cubic BAs (F-43m), I on As's site / HSE / zero-phonon line (ZPL) for hole capture at q = +1 0.97 eV / Franck–Condon relaxation energy on hole trapping by the +1 charge state 0.24 eV / mean phonon energy E_ph for capture of a hole by the +1 charge state 65 meV / lower limit of the Huang-Rhys parameter for hole capture at q = +1 3.6 / ΔE_b (classical, nonradiative hole capture, q = +1) 0.56 eV / luminescence band maximum for radiative capture of a hole by the defect with charge +1 0.73 eV
cubic dysprosia, titanium in an interstitial position / HSE (remark: a lower state may be missing; this method missed its lab check on levels) / zero-phonon line (ZPL) for hole capture at q = +2 2.92 eV / Franck–Condon relaxation energy on hole trapping by the +2 charge state 1.24 eV / mean phonon energy E_ph for capture of a hole by the +2 charge state 56 meV / lower limit of the Huang-Rhys parameter for hole capture at q = +2 22.3 / ΔE_b (classical, nonradiative hole capture, q = +2) 0.57 eV / luminescence band maximum for radiative capture of a hole by the defect with charge +2 1.68 eV
ordered ZnSe0.25S0.75 (P-43m), sulfur-site phosphorus, atomically ordered alloy / HSE (remark: not checked against measurements) / E_ZPL (electron capture, initial charge 0) 2.27 eV / d_FC (electron capture, initial charge state 0) 0.46 eV / average vibrational quantum for electron capture by a centre of charge 0 28 meV / HR factor S, lower limit (e⁻ capture, charge state 0) 16.5 / classical ΔE_b for nonradiative electron capture at charge 0 1.79 eV / emission peak energy for radiative electron capture in charge state 0 1.81 eV
YAG (YAG), nickel in an interstitial position / DD-RSH-CAM (remark: a lower state may be missing; this method missed its lab check on levels) / zero-phonon line (ZPL) for hole capture at q = +1 5.61 eV / Franck–Condon relaxation energy on hole trapping by the +1 charge state 2.20 eV / mean phonon energy E_ph for capture of a hole by the +1 charge state 54 meV / ΔE_b (classical, nonradiative hole capture, q = +1) 1.32 eV / luminescence band maximum for radiative capture of a hole by the defect with charge +1 3.41 eV / emission linewidth at room temperature for hole capture by the +1 charge state 0.92 eV
hafnium silicate (I4_1/amd), hafnium-site erbium / r2SCAN with HSE06 band edges + a polaron self-interaction correction (remark: this method missed its lab check on levels) / E_ZPL (electron capture, initial charge 0) 6.36 eV / d_FC (electron capture, initial charge state 0) 1.08 eV / average vibrational quantum for electron capture by a centre of charge 0 74 meV / HR factor S, lower limit (e⁻ capture, charge state 0) 14.6 / classical ΔE_b for nonradiative electron capture at charge 0 6.50 eV / PL band width W(300 K) for electron capture by the 0 state 0.70 eV
Mg3CdTe4 (P-43m), interstitial Au, an ordered alloy / r2SCAN+rVV10 with HSE06 band edges (remark: a lower state may be missing) / zero-phonon line (ZPL) for hole capture at q = -1 1.86 eV / Franck–Condon relaxation energy on hole trapping by the -1 charge state 0.34 eV / emission linewidth at room temperature for hole capture by the -1 charge state 0.32 eV